Computed values

| Compound | Space group | System | Functional | Remark | Result |
|---|---|---|---|---|---|
| low-density a-InGaZnO4 (ρ = 5.53 g/cm³) | - | Ga atom (neighbours O at 1.84, 1.89, 2.03 and 2.09 Å; H at 1.62 Å; nearest metal Zn at 2.80 Å; 1.62 Å from the defect) at interstitial H (charge -1; as H on metal; nearest metals Ga at 1.6 Å, Zn at 2.0 Å, Ga at 2.6 Å, Zn at 3.1 Å and In at 3.2 Å) | DFT (r2SCAN) | not checked against measurements; a learned potential made the glass; usually not the lowest form at this charge; without the cell's charged background, about 0.2 eV higher per unit of positive charge; with the core hole its sign may differ | initial-state gallium 1s core-electron binding energy minus its mean value in the film without defects -0.16 eV; initial-state ΔBE(Ga 1s) vs. the same atom without the defect -0.33 eV |
| reactant complex of the gas-phase ligand exchange Ta((CH3)3CN)(N(CH3)2)3 + AlH3 → TaH((CH3)3CN)(N(CH3)2)2 + AlH2(N(CH3)2) | - | total electron spin 0 | ωB97X-D3(BJ) | - | d(Al–N) for the bond formed by the reaction 3.74 angstrom; Mayer bond order of the new Al–N bond made by the reaction 0.00 |
| step NH2* + O* → NH* + OH* on the Al-terminated γ-TiAl(110) surface | - | - | rev-vdW-DF2 | the saddle has no imaginary mode on a rigid slab | dTS(N-H), breaking bond 1.55 angstrom; TS H···O distance (bond formation) 1.06 angstrom; Q_ads^TS (Bader, net) -2.44 e; ZPVE correction to the forward barrier height -0.10 eV |
| gas-phase reaction Al(CH3)Cl2 → Al(CH3)Cl + Cl | - | - | a collision-limit estimate on ωB97M-V//PBE0-D3(BJ) with Lindemann falloff | not checked against measurements | log10 of an upper bound on the rate constant in s⁻¹ at 300 °C, in 100 Pa of N2 -28.7 |
| IrAl | Pm-3m | S trapped at a vacancy of Al, S next to 6 Ir and 2 Al | RPBE on rescaled r2SCAN geometries | not checked against measurements; the real crystal is probably full of vacancies, unlike this ideal one; the small cell strains the interstitial, raising its energy | binding energy of interstitial sulfur to the vacancy excluding ZPE (positive for attraction) 3.01 eV; trapping energy of interstitial sulfur at the vacancy (positive if trapping is favourable, including r2SCAN zero-point energy) 3.04 eV |
| 2Si+1Al-backed N dangling-bond trap near Si3N4 on polar-face Al0.25Ga0.75N | - | 1.2 Å into the amorphous Si3N4 from interface 1, the metal face, (0001), of Al0.25Ga0.75N against Si3N4, total charge 0, reaction: N• + H2 → N-H + H | RPBE | one path at one site in one model; the released atom ends up bonded, not free; an end point may not be fully relaxed; the start is hardly a minimum; not checked against measurements | forward activation energy 0.02 eV; ΔE_rxn -0.47 eV |
| GaAs | F-43m, cubic | Frank partial of interstitial type, Burgers vector 1/3⟨111⟩, line along ⟨110⟩, fault plane (111), core structure: 5/7 ring, with every atom fourfold, dipole array with cores 20 Å apart | DFT (r2SCAN) | not checked against measurements; the cell has little or no gap, so it may not be converged | shortest Ga-As bond length at the Ga core 2.38 angstrom; max. Ga-As bond length, Ga core 2.68 angstrom; d_min(Ga-Ga) at the Ga core 2.52 angstrom; d_max(Ga–Ga) at the Ga core 2.58 angstrom |
| monoclinic HfO2 | P21/c | Na on Hf's site, net spin 1 μB at charge -2 and 0 μB at charge -3 | HSE06 + one-dimensional multiphonon theory | one charge is never the lowest (negative U); the host also self-traps holes; from an extrapolated curve; other routes probably dominate; such values missed their lab check badly, and real capture can be far faster | direct non-radiative multiphonon capture cross-section for holes at 300 K, defect initially in charge state -3 4e-15 cm²; direct non-radiative multiphonon capture cross-section for holes at 150 K, defect initially in charge state -3 9e-15 cm²; direct non-radiative multiphonon capture cross-section for holes at 450 K, defect initially in charge state -3 2.3e-15 cm²; Cp (300 K, direct multiphonon capture, defect charge q = -3 before capture) 2.6e-08 cm³/s; apparent activation energy Eσ for hole capture at charge -3, from the cross-section near 300 K -0.03 eV |
| C2H4 on the bare ruthenium (0001) surface | - | intact molecule, surface coverage 0.99 nm^-2 | r2SCAN+rVV10 | this method missed its lab check | adsorption energy (negative if bound) -1.69 eV |
| hydroxylated monoclinic ZrO2(-111), with 4.5 bridging OH per nm² | - | adsorbed product of the step OH* + MeSO3H → O3SMe* + H2O, coverage 0.75 per nm² | r2SCAN on r2SCAN+rVV10 geometries | the product may have lower forms | change in the vacuum energy level from the adsorbate-free to the adsorbate-covered surface -0.41 eV |
| gas-phase silylation Ru(EtCp)2 + SiH4 → Ru(EtCp)(SiH3) + EtCpH | - | EtCpH: 1-ethylcyclopentadiene | r2SCAN-D4//ωB97X-D3(BJ) | not checked against measurements | ΔrH(298 K) 284.7 kJ/mol |
| [Ti(PO4)(OH)3(H2O)]²⁻ anion in water | - | distorted octahedral, singlet, ligand bound by 2 phosphoryl O; ligand, in any protonation state: phosphate | B3LYP-D4/C-PCM with no outer waters | - | O–H bond length for the most positively charged H 0.969 angstrom; zero-point energy 208.7 kJ/mol; co-ordination number of the titanium centre 6 |
| Si28B6P4O75 model of BPSG with three B and two P for every 14 Si | - | reaction P=O + HF → P(F)-OH of one molecule with one P=O bond, one reacting P=O bond (1.45 Å, chosen for a low TS), attacked P center bonded to 4 O in all, the bond's O to 1 P | r2SCAN on r2SCAN+rVV10 geometries | the same calculation in r2SCAN+rVV10 missed its lab check on reaction energies; the glass is a bond-switching model | product-state energy with the free molecule plus empty glass as the zero of energy (negative = more stable) 0.13 eV |
| reaction Al(CH3CH(CH2)CH3)3* → Al(CH3CH(CH2)CH3)2* + CH3CH(CH2)CH3* on Al-terminated Al3Ti(110) | - | - | rev-vdW-DF2 | - | dTS(Al-C), breaking bond 2.59 angstrom; magnitude of the imaginary vibrational wavenumber at the saddle point, slab kept rigid 91 1/cm; Q_ads^TS (Bader, net) -0.72 e; ZPVE correction to the forward barrier height -0.02 eV |
| dissociative ionization of gas-phase SeO(OH) by electron impact to give Se(OH)⁺ + O + 2e⁻ | - | - | CCSD(T)//ωB97X-D3(BJ) | not checked against measurements | 0 K thermochemical threshold energy 13.25 eV |
| N-decorated O vacancy near the interface of amorphous HfO2 on amorphous InGa3Zn2O8 | - | 5.8 Å into the a-HfO2 from interface 1 | hybrid DFT (HSE06) | one site in one model; one charge is only metastable; includes a wider rearrangement of the stack; this method missed its lab check | defect level (+2/+1) above EV of a-InGa3Zn2O8 3.02 eV |
| reaction Ti(N(CH3)2)2Cl2* → Ti(CH3NCH2)(N(CH3)2)Cl2* + H* on Si-terminated C54-TiSi2(111) | - | - | harmonic transition-state theory on r2SCAN+rVV10//rev-vdW-DF2 | the same calculation in rev-vdW-DF2 missed its lab check on barriers; the barrier may be too low, as DFT didn't follow the whole path | log10(kf/s⁻¹) at 200 °C 0.6; log10(kf/s⁻¹) at 300 °C 2.8; log10(kf/s⁻¹) at 400 °C 4.3; log10 kb (s⁻¹ per site, unit coverages) at 300 °C 6.8; log10 of the probability of reaction per surface impingement from the gas at 300 °C -3.1 |
| germanium (100)-(2×1) surface passivated with one OH and one H per dimer, OH groups in a line on one side of the dimer row | - | reaction O-H* + Ti(OiPr)4 → O-Ti(OiPr)3* + iPrOH (first ligand exchange), 1.28 nm² slab cell | transition-state theory on r2SCAN+rVV10 | this method missed its lab check on barriers; crowded by its periodic images; the products lie above the transition state | log10 k (s⁻¹) for barrier crossing from the adsorbed state, 100 °C 9.8; log10 k (s⁻¹) for barrier crossing from the adsorbed state, 200 °C 10.4; log10 k (s⁻¹) for barrier crossing from the adsorbed state, 300 °C 10.8; log10 k (s⁻¹) for barrier crossing from the adsorbed state, 400 °C 11.1 |
| gas-phase GaF3(C2H4) fragmentation yielding GaF3 and C2H4 | - | - | r2SCAN-D4//ωB97X-D3(BJ) | not checked against measurements | bond strength (BDE, 0 K) 0.77 eV |
| isolated neutral Se–I atom pair | - | lowest-energy state found, classical scattering from the repulsive branch, as a function of c.m. collision energy | scalar-relativistic LDA | not checked against measurements | cross section for momentum transfer at an energy of 100 eV 5.12 Å²; cross section for momentum transfer at an energy of 300 eV 3.19 Å²; cross section for momentum transfer at an energy of 1000 eV 1.76 Å²; cross section for momentum transfer at an energy of 3000 eV 0.920 Å² |
| wurtzite AlN | - | interstitial C (C(i)), charge state +2, free-carrier scattering neglected, defect concentration 1 × 10²⁰ cm⁻³, directionally averaged | r2SCAN + T-matrix and Boltzmann transport | this method missed its lab check on dopants that give free carriers; the defect's scattering is probably a little low | κL (300 K, massless defect, IFC perturbation only) 120 W/m-K |
| gaseous iPrOH⁺ | - | doublet, cation of: isopropanol | ωB97X-D3(BJ) | - | zero-point energy correction 2.886 eV |
| CaF2 | Fm-3m, cubic | interstitial F (F(i)), charge -1, atom: F with 8 F at 2.50 to 2.51 Å and 6 Ca at 2.59 Å, part of the defect | r2SCAN ΔSCF | such values missed their lab check, which had only other elements | F 1s core-level shift relative to the perfect crystal -2.23 eV; initial-state F 1s binding-energy shift with respect to the pristine crystal -2.09 eV; screening contribution to the F 1s binding-energy shift with respect to the pristine crystal -0.14 eV |
| near-interface oxygen vacancy in a-HfO2/a-InGaZnO4 | - | 6.3 Å into the amorphous InGaZnO4 from interface 1, total charge +1, reaction: H in the O vacancy → the vacancy + H on a nearby anion | r2SCAN + harmonic transition-state theory | one path at one site in one model; only H's modes are counted; no tunnelling; not checked against measurements | forward kinetic isotope effect, kH/kD, at 125 °C 2.0; forward kinetic isotope effect, kH/kD, at 400 °C 1.6; hydrogen/deuterium rate ratio of the back reaction at 125 °C 5.3; hydrogen/deuterium rate ratio of the back reaction at 400 °C 2.7 |